First-principles data

- orthorhombic Ta₃SiTe₆ (Pnma, No. 62): r2SCAN+rVV10 energy of formation -0.45 eV/atom
- triclinic Cs₂(S₇O₂₂)(SO₃) (P1, No. 1): r2SCAN+rVV10 energy of formation -1.39 eV/atom
- rhombohedral NaBiO₃ (R-3c, No. 167): r2SCAN meta-GGA energy of formation -1.26 eV/atom
- orthorhombic ZrNiGe (Pnma, No. 62): r2SCAN meta-GGA energy of formation -0.82 eV/atom
- Tl2CaTe2 (R-3m): optB86b-vdW energy of formation -0.81 eV/atom
- FeB2 (R-3m): r2SCAN meta-GGA energy of formation -0.10 eV/atom
- TiSeS (P21/m): r2SCAN+rVV10 energy of formation -1.41 eV/atom
- Cu4CdZnGe2O8 (P1): r2SCAN meta-GGA energy of formation -1.13 eV/atom
- Si5O(AsO4)6 (P-31c): r2SCAN meta-GGA energy of formation -1.91 eV/atom
- Zr2BeGe2SiSe (P4/nmm): r2SCAN meta-GGA energy of formation -0.77 eV/atom
- orthorhombic ScMn₂Fe₄Sn₆ (Cmmm, No. 65): r2SCAN meta-GGA energy of formation -0.11 eV/atom
- monoclinic KCuU₂V₂O₁₂ (P2₁/c, No. 14): r2SCANh energy of formation -2.75 eV/atom
- hexagonal CsTiTa₂S₆ (P6₃/mcm, No. 193): r2SCAN meta-GGA energy of formation -1.41 eV/atom
- orthorhombic Zn₂NBr (Pnma, No. 62): HSE06 hybrid DFT energy of formation -0.47 eV/atom
- rhombohedral PdZr₈SbAs₃Te₈ (R-3m, No. 166): r2SCAN meta-GGA energy of formation -1.07 eV/atom
- rhombohedral AuScO₂ (R-3m, No. 166): r2SCAN meta-GGA energy of formation -2.43 eV/atom
- orthorhombic LiGeB₆ (Cmce, No. 64): DFT (PBEsol) energy of formation -0.17 eV/atom
- orthorhombic MgZn₄O₅ (Pna2₁, No. 33): HSE06 hybrid DFT energy of formation -1.78 eV/atom
- Ni4PtO6 (Fddd): r2SCAN+U energy of formation -1.03 eV/atom
- cubic Mg₂Sn₃O₈ (P4₃32, No. 212): HSE06 hybrid DFT energy of formation -1.99 eV/atom
- rhombohedral Na₃CuTa₃NbO₁₂ (R3, No. 146): r2SCAN meta-GGA energy of formation -2.68 eV/atom
- Pb2InTe2Br (Cmcm): r2SCAN+rVV10 energy of formation -0.53 eV/atom
- monoclinic Mg₂HfSn₂Se₈ (P2₁, No. 4): r2SCAN+rVV10 energy of formation -0.97 eV/atom
- trigonal TiSi₂N₄ (P-3m1, No. 164): r2SCAN meta-GGA energy of formation -1.32 eV/atom
- rhombohedral Mg₂Sc₇InZrTe₁₄Se₂ (R3m, No. 160): r2SCAN meta-GGA energy of formation -1.30 eV/atom
- VW2Ni4Pt2 (Immm): r2SCAN meta-GGA energy of formation -0.22 eV/atom
- orthorhombic TiRe₄Si₅ (Cmmm, No. 65): r2SCAN meta-GGA energy of formation -0.54 eV/atom
- tetragonal Hf₂Nb₄Ge₆Sb₅Te (P4mm, No. 99): r2SCAN meta-GGA energy of formation -0.44 eV/atom
- WO3 (Fd-3m): r2SCAN+U energy of formation -2.15 eV/atom; vs measured: WO3 (P21/c): formation enthalpy = -843.5 kJ/mol, or -2.186 eV/atom
- orthorhombic TiSi₂O₆ (Ibam, No. 72): HSE06 hybrid DFT energy of formation -2.99 eV/atom
- monoclinic Li₇Ru₆O₁₈ (C2/m, No. 12): r2SCAN meta-GGA energy of formation -1.51 eV/atom
- cubic Cs₁₆Ag₇Bi₈InBr₄₈ (Fm-3m, No. 225): HSEsol energy of formation -1.24 eV/atom